Simulation summary

alpha-Al2O3 in R-3c, complex formed by substitutional hafnium on the aluminum site and substitutional hafnium on the aluminum site, charge state 0, S = 1, approximately Ci symmetry
functional: DD-PBE0 on HSE06 geometries
remark: the ground state is unsure
combined contribution of all aluminum atoms to the net spin magnetisation: 0.05 electrons
combined contribution of all hafnium atoms to the net spin magnetisation: 1.38 electrons
combined contribution of all oxygen atoms to the net spin magnetisation: 0.56 electrons

wurtzite AlN in P63mc, complex formed by substitutional scandium on the aluminum site and substitutional titanium on the aluminum site, charge q = -1, electron spin 1, symmetry ≈ Cs
functional: r2SCAN on HSE06 geometries
combined contribution of all aluminum atoms to the net spin magnetisation: 0.16 electrons
combined contribution of all nitrogen atoms to the net spin magnetisation: 0.26 electrons
combined contribution of all scandium atoms to the net spin magnetisation: 0.23 electrons
combined contribution of all titanium atoms to the net spin magnetisation: 1.36 electrons